DFT results

When an O atom (bonded to 1 In, 2 Ga and 1 Zn; 4.00 Å from the defect) at interstitial H (charge +1; as a hydroxyl; nearest metals Zn at 2.4 Å, Zn at 2.5 Å, Zn at 2.5 Å, In at 2.7 Å and Ga at 2.9 Å) in am-InGaZnO$_{4}$ is calculated with r2SCAN meta-GGA (remark: not checked against measurements; a learned potential made the glass; without the cell's charged background, about 0.2 eV higher per unit of positive charge; with the core hole its sign may differ), the initial-state oxygen 1s core-electron binding energy minus its mean value in the film without defects is 0.58 eV and the change in the atom's initial-state O 1s binding energy on introducing the defect is 0.06 eV.

We ran r2SCAN meta-GGA on an O atom (bonded to 1 In, 2 Ga and 1 Zn; 3.54 Å from the defect) at interstitial H (charge -1; as a hydroxyl; nearest metals Ga at 2.4 Å, Ga at 2.4 Å, In at 2.6 Å, In at 2.6 Å and Ga at 3.0 Å) in a-InGaZnO (In:Ga:Zn = 1:3:2) (remark: not checked against measurements; a learned potential made the glass; it may ionize in a larger cell; metals trap two of the electrons, and in HSE06 such forms are almost never as stable as charge +1; without the cell's charged background, about 0.2 eV higher per unit of positive charge; with the core hole its sign may differ) and found that its initial-state oxygen 1s core-electron binding energy minus its mean value in the film without defects is 0.15 eV and its change in the atom's initial-state O 1s binding energy on introducing the defect is -0.03 eV.

When an O atom (bonded to 3 In and 1 Ga; to 2 In and 1 Ga without the defect; 2.81 Å from the defect) at an O vacancy holding one H (charge +1; as H on metal; the missing O was bonded to 4 In; nearest metals In at 2.1 Å, In at 2.2 Å, In at 2.3 Å, Ga at 3.3 Å and In at 3.6 Å) in amorphous oxide of In and Ga in the atomic ratio 1:2 is calculated with r2SCAN meta-GGA (remark: not checked against measurements; a learned potential made the glass; without the cell's charged background, about 0.2 eV higher per unit of positive charge; with the core hole its sign may differ), the initial-state oxygen 1s core-electron binding energy minus its mean value in the film without defects is -0.35 eV and the change in the atom's initial-state O 1s binding energy on introducing the defect is 0.18 eV.

When an O atom (bonded to 3 In and 1 Zn; 3.89 Å from the defect) at interstitial H (charge -1; as a hydroxyl; nearest metals In at 2.5 Å, In at 2.6 Å, In at 2.6 Å, In at 2.7 Å and Zn at 3.4 Å) in amorphous In-Ga-Zn oxide (In:Ga:Zn = 5:1:3) is calculated with r2SCAN meta-GGA (remark: not checked against measurements; a learned potential made the glass; it may ionize in a larger cell; metals trap two of the electrons, and in HSE06 such forms are almost never as stable as charge +1; includes a lasting rearrangement of the glass; without the cell's charged background, about 0.2 eV higher per unit of positive charge; with the core hole its sign may differ), the initial-state oxygen 1s core-electron binding energy minus its mean value in the film without defects is 0.15 eV and the change in the atom's initial-state O 1s binding energy on introducing the defect is 0.22 eV.

We ran r2SCAN meta-GGA on an O atom (bonded to 1 In and 3 Zn; 3.06 Å from the defect) at interstitial H (charge -1; as a hydroxyl; nearest metals Zn at 2.4 Å, Zn at 2.4 Å, Zn at 2.6 Å, Zn at 2.8 Å and Zn at 2.9 Å) in amorphous oxide of In and Zn in the atomic ratio 1:5 (remark: not checked against measurements; a learned potential made the glass; it may ionize in a larger cell; metals trap two of the electrons, and in HSE06 such forms are almost never as stable as charge +1; includes a lasting rearrangement of the glass; without the cell's charged background, about 0.2 eV higher per unit of positive charge; with the core hole its sign may differ) and found that its initial-state oxygen 1s core-electron binding energy minus its mean value in the film without defects is -0.13 eV and its change in the atom's initial-state O 1s binding energy on introducing the defect is -0.28 eV.

We ran r2SCAN meta-GGA on an O atom (bonded to 3 In; 3.12 Å from the defect) at an O vacancy (charge +2; the missing O was bonded to 4 In; nearest metals In at 2.2 Å, In at 2.3 Å, In at 2.3 Å, In at 2.7 Å and In at 3.6 Å) in am-In$_{2}$O$_{3}$ (remark: not checked against measurements; a learned potential made the glass; includes a lasting rearrangement of the glass; without the cell's charged background, about 0.2 eV higher per unit of positive charge; with the core hole its sign may differ) and found that its initial-state oxygen 1s core-electron binding energy minus its mean value in the film without defects is 0.12 eV and its change in the atom's initial-state O 1s binding energy on introducing the defect is -0.11 eV.

When an O atom (bonded to 3 In and 1 Zn; 3.66 Å from the defect) at interstitial H (charge -1; as H on metal; nearest metals Zn at 1.6 Å, In at 1.9 Å, In at 2.9 Å, Zn at 3.1 Å and In at 3.5 Å) in amorphous oxide of In and Zn in the atomic ratio 5:1 is calculated with r2SCAN meta-GGA (remark: not checked against measurements; a learned potential made the glass; usually not the lowest form at this charge; without the cell's charged background, about 0.2 eV higher per unit of positive charge; with the core hole its sign may differ), the initial-state oxygen 1s core-electron binding energy minus its mean value in the film without defects is 0.22 eV and the change in the atom's initial-state O 1s binding energy on introducing the defect is 0.10 eV.

We ran r2SCAN meta-GGA on an O atom (bonded to 2 In, 1 Ga and 1 Zn; 2.89 Å from the defect) at interstitial H (charge -1; as H on metal; nearest metals Ga at 1.8 Å, In at 2.0 Å, Zn at 2.5 Å, In at 3.1 Å and Ga at 3.2 Å) in a-InGaZnO (In:Ga:Zn = 2:1:1) (remark: not checked against measurements; a learned potential made the glass; usually not the lowest form at this charge; without the cell's charged background, about 0.2 eV higher per unit of positive charge; with the core hole its sign may differ) and found that its initial-state oxygen 1s core-electron binding energy minus its mean value in the film without defects is -0.13 eV and its change in the atom's initial-state O 1s binding energy on introducing the defect is -0.02 eV.

When an O atom (bonded to 1 Ga and 3 Zn; 3.96 Å from the defect) at interstitial H (charge -1; as a hydroxyl; nearest metals Zn at 2.4 Å, Zn at 2.5 Å, Ga at 2.5 Å, Ga at 2.8 Å and In at 3.2 Å) in a-InGaZnO (In:Ga:Zn = 1:1:4) is calculated with r2SCAN meta-GGA (remark: not checked against measurements; a learned potential made the glass; it may ionize in a larger cell; metals trap two of the electrons, and in HSE06 such forms are almost never as stable as charge +1; includes a lasting rearrangement of the glass; without the cell's charged background, about 0.2 eV higher per unit of positive charge; with the core hole its sign may differ), the initial-state oxygen 1s core-electron binding energy minus its mean value in the film without defects is 0.29 eV and the change in the atom's initial-state O 1s binding energy on introducing the defect is 0.00 eV.

We ran r2SCAN meta-GGA on an O atom (bonded to 3 In; 3.03 Å from the defect) at interstitial H (charge -1; as a hydroxyl; nearest metals Zn at 2.6 Å, In at 2.6 Å, In at 2.7 Å, Ga at 2.8 Å and Ga at 3.1 Å) in a-InGaZnO (In:Ga:Zn = 4:2:3) (remark: not checked against measurements; a learned potential made the glass; it may ionize in a larger cell; metals trap two of the electrons, and in HSE06 such forms are almost never as stable as charge +1; without the cell's charged background, about 0.2 eV higher per unit of positive charge; with the core hole its sign may differ) and found that its initial-state oxygen 1s core-electron binding energy minus its mean value in the film without defects is -0.72 eV and its change in the atom's initial-state O 1s binding energy on introducing the defect is 0.04 eV.

We ran r2SCAN meta-GGA on an O atom (bonded to 2 In and 1 Ga; 2.58 Å from the defect) at an O vacancy holding one H (charge +1; as H on metal; the missing O was bonded to 4 In; nearest metals In at 2.0 Å, In at 2.4 Å, In at 2.5 Å, In at 2.6 Å and In at 3.2 Å) in amorphous oxide of In and Ga in the atomic ratio 3:1 (remark: not checked against measurements; a learned potential made the glass; without the cell's charged background, about 0.2 eV higher per unit of positive charge; with the core hole its sign may differ) and found that its initial-state oxygen 1s core-electron binding energy minus its mean value in the film without defects is -0.02 eV and its change in the atom's initial-state O 1s binding energy on introducing the defect is 0.15 eV.

When an O atom (neighbours Zn at 1.93 Å (which has 4 O), Ga at 1.96 Å (4 O), In at 2.14 Å (5 O), In at 2.58 Å (6 O); 2.04 Å from the defect) at an O vacancy holding one H (charge -1; as H on metal; the missing O was bonded to 1 In, 2 Ga and 1 Zn; nearest metals Ga at 1.8 Å, In at 2.0 Å, In at 2.2 Å, Zn at 2.5 Å and In at 3.2 Å) in a-InGaZnO (In:Ga:Zn = 1:2:1) is calculated with r2SCAN meta-GGA (remark: not checked against measurements; a learned potential made the glass; the structure isn't a minimum in HSE06; metals trap two of the electrons, and in HSE06 such forms are almost never as stable as charge +1; without the cell's charged background, about 0.2 eV higher per unit of positive charge; with the core hole its sign may differ), the initial-state oxygen 1s core-electron binding energy minus its mean value in the film without defects is -0.57 eV and the change in the atom's initial-state O 1s binding energy on introducing the defect is -0.63 eV.

We ran r2SCAN meta-GGA on an O atom (bonded to 2 In and 1 Ga; 3.84 Å from the defect) at an O vacancy holding one H (charge -1; as H on metal; the missing O was bonded to 2 In, 1 Ga and 1 Zn; nearest metals Zn at 1.8 Å, In at 1.8 Å, Zn at 2.5 Å, In at 2.7 Å and In at 3.5 Å) in a-InGaZnO (In:Ga:Zn = 4:1:1) (remark: not checked against measurements; a learned potential made the glass; it may ionize in a larger cell; metals trap two of the electrons, and in HSE06 such forms are almost never as stable as charge +1; without the cell's charged background, about 0.2 eV higher per unit of positive charge; with the core hole its sign may differ) and found that its initial-state oxygen 1s core-electron binding energy minus its mean value in the film without defects is 0.10 eV and its change in the atom's initial-state O 1s binding energy on introducing the defect is 0.14 eV.

We ran r2SCAN meta-GGA on an O atom (bonded to 1 In, 1 Ga and 1 Zn; 2.91 Å from the defect) at an O vacancy holding one H (charge +1; as H on metal; the missing O was bonded to 3 In and 1 Zn; nearest metals Zn at 2.0 Å, In at 2.2 Å, In at 2.5 Å, In at 2.5 Å and In at 3.6 Å) in amorphous In-Ga-Zn oxide (In:Ga:Zn = 3:1:2) (remark: not checked against measurements; a learned potential made the glass; without the cell's charged background, about 0.2 eV higher per unit of positive charge; with the core hole its sign may differ) and found that its initial-state oxygen 1s core-electron binding energy minus its mean value in the film without defects is 0.05 eV and its change in the atom's initial-state O 1s binding energy on introducing the defect is 0.04 eV.

We ran r2SCAN meta-GGA on an O atom (bonded to 3 Ga; 2.78 Å from the defect) (the lower in shift of 2 such) at an O vacancy holding one H (charge +1; as H on metal; the missing O was bonded to 2 Ga and 1 Zn; nearest metals Ga at 1.9 Å, Ga at 2.0 Å, Ga at 3.2 Å, Ga at 3.3 Å and Zn at 3.5 Å) in amorphous oxide of Ga and Zn in the atomic ratio 5:1 (remark: not checked against measurements; a learned potential made the glass; without the cell's charged background, about 0.2 eV higher per unit of positive charge; with the core hole its sign may differ) and found that its initial-state oxygen 1s core-electron binding energy minus its mean value in the film without defects is -0.18 eV and its change in the atom's initial-state O 1s binding energy on introducing the defect is 0.13 eV.

We ran r2SCAN meta-GGA on an O atom (bonded to 3 Ga; 2.04 Å from the defect) at interstitial H (charge -1; as a hydroxyl; nearest metals Ga at 2.5 Å, Ga at 2.5 Å, Ga at 2.6 Å, Ga at 2.7 Å and Ga at 2.7 Å) in am-Ga$_{2}$O$_{3}$ (remark: not checked against measurements; a learned potential made the glass; metals trap two of the electrons, and in HSE06 such forms are almost never as stable as charge +1; includes a lasting rearrangement of the glass; without the cell's charged background, about 0.2 eV higher per unit of positive charge; with the core hole its sign may differ) and found that its initial-state oxygen 1s core-electron binding energy minus its mean value in the film without defects is 0.24 eV and its change in the atom's initial-state O 1s binding energy on introducing the defect is 0.23 eV.

When an O atom (bonded to 1 In and 2 Ga; 2.73 Å from the defect) at interstitial H (charge +1; as a hydroxyl; nearest metals In at 2.5 Å, In at 2.7 Å, In at 2.7 Å, In at 2.9 Å and Ga at 2.9 Å) in a-InGaZnO (In:Ga:Zn = 3:2:1) is calculated with r2SCAN meta-GGA (remark: not checked against measurements; a learned potential made the glass; without the cell's charged background, about 0.2 eV higher per unit of positive charge; with the core hole its sign may differ), the initial-state oxygen 1s core-electron binding energy minus its mean value in the film without defects is 0.31 eV and the change in the atom's initial-state O 1s binding energy on introducing the defect is 0.16 eV.

We ran r2SCAN meta-GGA on an O atom (bonded to 1 In and 3 Zn; 3.37 Å from the defect) at interstitial H (charge +1; as a hydroxyl; nearest metals Zn at 2.4 Å, Zn at 2.5 Å, Zn at 2.5 Å, Zn at 2.5 Å and In at 2.6 Å) in amorphous oxide of In and Zn in the atomic ratio 1:3 (remark: not checked against measurements; a learned potential made the glass; without the cell's charged background, about 0.2 eV higher per unit of positive charge; with the core hole its sign may differ) and found that its initial-state oxygen 1s core-electron binding energy minus its mean value in the film without defects is 0.15 eV and its change in the atom's initial-state O 1s binding energy on introducing the defect is 0.01 eV.

We ran r2SCAN meta-GGA on an O atom (bonded to 1 In and 2 Zn; 2.76 Å from the defect) at interstitial H (charge -1; as a hydroxyl; nearest metals Ga at 2.5 Å, Zn at 2.8 Å, In at 2.9 Å, Ga at 3.0 Å and Zn at 3.3 Å) in a-InGaZnO (In:Ga:Zn = 1:1:2) (remark: not checked against measurements; a learned potential made the glass; metals trap two of the electrons, and in HSE06 such forms are almost never as stable as charge +1; includes a lasting rearrangement of the glass; without the cell's charged background, about 0.2 eV higher per unit of positive charge; with the core hole its sign may differ) and found that its initial-state oxygen 1s core-electron binding energy minus its mean value in the film without defects is -0.68 eV and its change in the atom's initial-state O 1s binding energy on introducing the defect is 0.07 eV.

When an O atom (bonded to 1 In and 2 Ga; 3.94 Å from the defect) at interstitial H (charge -1; as a hydroxyl; nearest metals Ga at 2.3 Å, In at 2.4 Å, In at 2.4 Å, Zn at 2.5 Å and Ga at 2.5 Å) in a-InGaZnO (In:Ga:Zn = 2:2:1) is calculated with r2SCAN meta-GGA (remark: not checked against measurements; a learned potential made the glass; it may ionize in a larger cell; metals trap two of the electrons, and in HSE06 such forms are almost never as stable as charge +1; without the cell's charged background, about 0.2 eV higher per unit of positive charge; with the core hole its sign may differ), the initial-state oxygen 1s core-electron binding energy minus its mean value in the film without defects is 0.06 eV and the change in the atom's initial-state O 1s binding energy on introducing the defect is 0.10 eV.

We ran r2SCAN meta-GGA on an O atom (bonded to 4 In; 2.83 Å from the defect) at an O vacancy holding one H (charge +1; as H on metal; the missing O was bonded to 1 In and 2 Ga; nearest metals Ga at 1.8 Å, In at 2.0 Å, Ga at 2.7 Å, Ga at 3.0 Å and In at 3.2 Å) in amorphous oxide of In and Ga in the atomic ratio 1:1 (remark: not checked against measurements; a learned potential made the glass; without the cell's charged background, about 0.2 eV higher per unit of positive charge; with the core hole its sign may differ) and found that its initial-state oxygen 1s core-electron binding energy minus its mean value in the film without defects is 0.42 eV and its change in the atom's initial-state O 1s binding energy on introducing the defect is 0.07 eV.

We ran r2SCAN meta-GGA on an O atom (bonded to 1 In and 2 Ga; 3.38 Å from the defect) at an O vacancy (charge +2; the missing O was bonded to 1 Ga and 3 Zn; nearest metals Zn at 2.1 Å, Zn at 2.4 Å, Ga at 2.5 Å, Ga at 2.9 Å and Zn at 3.2 Å) in a-InGaZnO (In:Ga:Zn = 1:3:6) (remark: not checked against measurements; a learned potential made the glass; the structure isn't a minimum in HSE06; includes a lasting rearrangement of the glass; without the cell's charged background, about 0.2 eV higher per unit of positive charge; with the core hole its sign may differ) and found that its initial-state oxygen 1s core-electron binding energy minus its mean value in the film without defects is 0.38 eV and its change in the atom's initial-state O 1s binding energy on introducing the defect is -0.17 eV.

When an O atom (bonded to 4 Zn; 3.73 Å from the defect) at an O vacancy holding one H (charge -1; as H on metal; the missing O was bonded to 2 Ga and 1 Zn; nearest metals Zn at 1.6 Å, Ga at 1.8 Å, Zn at 3.0 Å, Ga at 3.2 Å and Zn at 3.3 Å) in amorphous oxide of Ga and Zn in the atomic ratio 1:2 is calculated with r2SCAN meta-GGA (remark: not checked against measurements; a learned potential made the glass; metals trap two of the electrons, and in HSE06 such forms are almost never as stable as charge +1; without the cell's charged background, about 0.2 eV higher per unit of positive charge; with the core hole its sign may differ), the initial-state oxygen 1s core-electron binding energy minus its mean value in the film without defects is 0.09 eV and the change in the atom's initial-state O 1s binding energy on introducing the defect is -0.01 eV.

When an O atom (bonded to 2 In and 2 Ga; 3.65 Å from the defect) at interstitial H (charge +1; as a hydroxyl; nearest metals In at 2.5 Å, In at 2.7 Å, Ga at 3.0 Å, In at 3.2 Å and In at 3.3 Å) in amorphous In-Ga-Zn oxide (In:Ga:Zn = 1:4:1) is calculated with r2SCAN meta-GGA (remark: not checked against measurements; a learned potential made the glass; without the cell's charged background, about 0.2 eV higher per unit of positive charge; with the core hole its sign may differ), the initial-state oxygen 1s core-electron binding energy minus its mean value in the film without defects is 0.70 eV and the change in the atom's initial-state O 1s binding energy on introducing the defect is 0.14 eV.

We ran r2SCAN meta-GGA on an O atom (bonded to 2 Ga and 2 Zn; 3.24 Å from the defect) at an O vacancy holding one H (charge -1; as H on metal; the missing O was bonded to 2 Ga and 1 Zn; nearest metals Ga at 1.9 Å, Zn at 1.9 Å, Ga at 2.4 Å, Zn at 3.2 Å and Ga at 3.3 Å) in amorphous oxide of Ga and Zn in the atomic ratio 1:1 (remark: not checked against measurements; a learned potential made the glass; metals trap two of the electrons, and in HSE06 such forms are almost never as stable as charge +1; without the cell's charged background, about 0.2 eV higher per unit of positive charge; with the core hole its sign may differ) and found that its initial-state oxygen 1s core-electron binding energy minus its mean value in the film without defects is 0.73 eV and its change in the atom's initial-state O 1s binding energy on introducing the defect is -0.08 eV.

We ran r2SCAN meta-GGA on an O atom (bonded to 2 Ga and 1 Zn; to 1 Ga and 2 Zn without the defect; 3.31 Å from the defect) at interstitial H (charge -1; as a hydroxyl; nearest metals Zn at 2.4 Å, Zn at 2.5 Å, Zn at 2.6 Å, Zn at 2.8 Å and Ga at 2.8 Å) in amorphous oxide of Ga and Zn in the atomic ratio 2:1 (remark: not checked against measurements; a learned potential made the glass; metals trap two of the electrons, and in HSE06 such forms are almost never as stable as charge +1; includes a lasting rearrangement of the glass; without the cell's charged background, about 0.2 eV higher per unit of positive charge; with the core hole its sign may differ) and found that its initial-state oxygen 1s core-electron binding energy minus its mean value in the film without defects is -0.58 eV and its change in the atom's initial-state O 1s binding energy on introducing the defect is -0.07 eV.

We ran r2SCAN meta-GGA on an O atom (bonded to 3 In and 1 Zn; 3.87 Å from the defect) at interstitial H (charge -1; as a hydroxyl; nearest metals Zn at 2.4 Å, Zn at 2.5 Å, In at 2.5 Å, In at 2.6 Å and In at 2.7 Å) in amorphous oxide of In and Zn in the atomic ratio 1:1 (remark: not checked against measurements; a learned potential made the glass; it may ionize in a larger cell; metals trap two of the electrons, and in HSE06 such forms are almost never as stable as charge +1; includes a lasting rearrangement of the glass; without the cell's charged background, about 0.2 eV higher per unit of positive charge; with the core hole its sign may differ) and found that its initial-state oxygen 1s core-electron binding energy minus its mean value in the film without defects is -0.18 eV and its change in the atom's initial-state O 1s binding energy on introducing the defect is -0.07 eV.